Calculated properties

## interstitial hydrogen near the 4H-SiC(1-100)/SiO2 interface, 0.1 Å into the 4H-SiC from interface 1, bonded to 1 O at charge +1, bonded to 1 O at charge -1, Fermi level at the VBM of 4H-SiC, against H2 molecules
r2SCAN results
remark: one site in one model; not checked against measurements
defect formation energy E_f for q = 0: 0.86 eV

## COH adsorbate on Ni-terminated δ-Ni2Si(100) (lattice axes b < a < c)
optB88-vdW//rev-vdW-DF2 results
remark: the same calculation in rev-vdW-DF2 missed its lab check
reaction energy to form it from the gases CH4, H2O and H2: 2.25 eV

## atomic H coadsorbed with 6.8 preadsorbed CN per nm² on Ir(111), slab cell with a surface area of 1.03 nm²
optB88-vdW//rev-vdW-DF2 results
remark: the same calculation in rev-vdW-DF2 missed its lab check on clean surfaces; the layer rearranges into a higher form than its reference, and a lower one may exist; the search may have missed a lower arrangement of the layer
formation energy relative to H2(g): -0.23 eV
ΔE_ads relative to the clean surface (positive = weaker adsorption): 0.24 eV

## adsorbed SiCH3 on Si-terminated tetragonal WSi2(112)
optB88-vdW//rev-vdW-DF2 results
remark: the same calculation in rev-vdW-DF2 missed its lab check
reaction energy to form it from the gases CH4, SiH4 and H2: -0.09 eV

## Ru(cyclo[CH2CHCHCHCHCH])(C6H6) adsorbed on Al-terminated RuAl(100)
optB88-vdW//rev-vdW-DF2 results
remark: the same calculation in rev-vdW-DF2 missed its lab check; some starts fell apart, so it may be short-lived
formation energy w.r.t. Ru(s) + CH4(g) + H2(g): 11.94 eV

## Ru(dmbd)(CO) adsorbed on Ru/Si-terminated CsCl-type RuSi(110), dmbd: 2,3-dimethylbutadiene
r²SCAN+rVV10//rev-vdW-DF2 results
remark: the same calculation in rev-vdW-DF2 missed its lab check
ΔE_f [Ru(s), CH4(g), H2O(g), H2(g) reference]: 6.55 eV

## adsorbed SiH3SiH2SiH2 on Si-terminated tetragonal MoSi2(112)
RPBE//rev-vdW-DF2 results
remark: the same calculation in rev-vdW-DF2 missed its lab check
formation energy w.r.t. SiH4(g) + H2(g): -0.19 eV

## W(C2H4)Br(ads) on W(110)
r²SCAN+rVV10//rev-vdW-DF2 results
remark: the same calculation in rev-vdW-DF2 missed its lab check
ΔE_f [W(s), HBr(g), CH4(g), H2(g) reference]: -0.78 eV

## H interstitial near the Al2O3/GaN(0001) interface, 5.1 Å into the amorphous Al2O3 from interface 1, the Ga face, (0001), of GaN against Al2O3, bonded to 1 O at charge +1, bonded to 1 Al at charge -1, Fermi level at the VBM of GaN, against H2 molecules
HSE06 results
remark: one site in one model; the H stays a proton, with its electrons on the stack's own atoms; not checked against measurements
defect formation energy E_f for q = 0: 2.26 eV

## SiH3SiH2 adsorbed on the Si-terminated NiSi2(111) surface
r²SCAN+rVV10//rev-vdW-DF2 results
remark: the same calculation in rev-vdW-DF2 missed its lab check
formation energy w.r.t. SiH4(g) + H2(g): -0.79 eV

## O interstitial in amorphous InGaZnO4 (cooling rate 270 K/ps), at a site where it rests at charge 0 as a peroxide ion, with O bonded to Ga at 1.98 Å, Ga at 2.12 Å, and O bonded to In at 2.09 Å, In at 2.22 Å, Fermi level at the conduction band minimum, against ½O2
HSE06 results
remark: a learned potential made the glass; not checked against measurements, and a related check on crystals missed; a single hole may be bound too weakly; one site in one model; a lower form of another sort isn't counted
E^f (q = -1): 0.15 eV

## F_O defect in a-In-Ga-Zn-O with a cation ratio of In:Ga:Zn = 4:2:3, O site originally coordinated by Zn (1.94 Å) and three In (2.12, 2.24, 2.28 Å), E_F at the CBM, referenced to ½F2 and ½O2
DD-PBE0 results
remark: a learned potential made the glass; not checked against measurements; one site in one model
E^f (q = +1): -0.74 eV
E^f (q = -1): -0.55 eV

## an O vacancy near the interface of amorphous Al2O3 on amorphous InGa3Zn2O8, 4.2 Å into the amorphous Al2O3 from interface 1, at a site bonded to 4 Al, Fermi level at the VBM of amorphous InGa3Zn2O8, against O2 molecules
HSE06 results
remark: one site in one model; not checked against measurements
defect formation energy E_f for q = +1: 3.36 eV
defect formation energy E_f for q = 0: 6.63 eV

## AlFI adsorbed on Al-terminated γ-TiAl(110)
RPBE//rev-vdW-DF2 results
remark: the same calculation in rev-vdW-DF2 missed its lab check
ΔE_f [Al(s), HF(g), HI(g), H2(g) reference]: -3.23 eV

## CH3C(CH3)CH3 adsorbed on the N/Ti termination of TiN(100)
RPBE//rev-vdW-DF2 results
remark: the same calculation in rev-vdW-DF2 missed its lab check
formation energy w.r.t. CH4(g) + H2(g): 3.71 eV

## O interstitial in amorphous In-Ga-Zn-O (In:Ga:Zn = 5:1:6), site with a peroxide configuration at q = 0, O–Ga = 1.88 Å and O–Zn = 1.98 Å on one O, O–Zn = 1.98 and 2.01 Å on the other, E_F at the CBM, referenced to ½O2
DD-PBE0 results
remark: a learned potential made the glass; not checked against measurements, and a related check on crystals missed; one site in one model; includes a lasting rearrangement of the glass
E^f (q = -2): -1.35 eV

## O interstitial in amorphous In-Ga-Zn-O (In:Ga:Zn = 3:1:1), at a site where it rests at charge 0 as a peroxide ion, with O bonded to Ga at 1.97 Å, In at 2.19 Å, and O bonded to Zn at 2.01 Å, In at 2.20 Å, Fermi level at the conduction band minimum, against ½O2
r2SCAN results
remark: a learned potential made the glass; not checked against measurements, and a related check on crystals missed; a single hole may be bound too weakly; one site in one model; a lower form of another sort isn't counted
E^f (q = -1): 0.93 eV

## fluorine interstitial defect in a-In-Ga-O, In/Ga = 3/1, site occupied as fluoride at defect charge -1, In cations 2.09, 2.34 and 2.37 Å from F, electron chemical potential at the CBM, ½F2 reference state
r2SCAN results
remark: a learned potential made the glass; not checked against measurements; one site in one model; includes a lasting rearrangement of the glass
E^f (q = -1): -2.98 eV

## adsorbed Mo(CH3NCH2)(N(CH3)2) on Mo(321)
rev-vdW-DF2 results
remark: this method missed its lab check
ΔE_f [Mo(s), CH4(g), NH3(g), H2(g) reference]: 1.23 eV

## RhF adsorbed on Rh(111) precovered with 15.9 Si per nm², 1.01 nm² cell
r²SCAN+rVV10//rev-vdW-DF2 results
remark: the same calculation in rev-vdW-DF2 missed its lab check on clean surfaces; the slab's lower magnetic state isn't used
formation energy w.r.t. Rh(s) + HF(g) + H2(g): -0.83 eV
ΔE_ads relative to the clean surface (positive = weaker adsorption): -1.85 eV

## substitutional F on the O site in amorphous In-Ga-O (In:Ga = 1:5), replacing O that was bonded to Ga at 1.89, 1.93, 2.06 and 2.28 Å, Fermi energy at the conduction band edge, with respect to ½F2 and ½O2
DD-PBE0 results
remark: a learned potential made the glass; not checked against measurements; one site in one model; includes a lasting rearrangement of the glass
E^f (q = +1): -0.50 eV
E^f (q = -1): 0.28 eV

## Co(CO)2(NO) adsorbed on the Co/Si termination of CoSi(100)
optB88-vdW//rev-vdW-DF2 results
remark: the same calculation in rev-vdW-DF2 missed its lab check; some starts fell apart, so it may be short-lived
ΔE_form, energy zero set by solid Co and CH4, H2O, NH3 and H2 gases: 3.73 eV

## Cl_O defect in a-In-Ga-Zn-O with a cation ratio of In:Ga:Zn = 1:2:1, in place of O that was bonded to Ga at 1.84 and 1.93 Å, In at 2.10 Å and Zn at 2.30 Å, Fermi energy at the conduction band edge, with respect to ½Cl2 and ½O2
r2SCAN results
remark: a learned potential made the glass; not checked against measurements; one site in one model; includes a lasting rearrangement of the glass
E^f (q = +1): 1.98 eV

## adsorbed Mo(NH2)(PF3)2 on β-phase Mo2N(001) with a mixed Mo–N termination
RPBE//rev-vdW-DF2 results
remark: the same calculation in rev-vdW-DF2 missed its lab check; some starts fell apart, so it may be short-lived
ΔE_form, energy zero set by solid Mo and HF, PH3, NH3 and H2 gases: -2.80 eV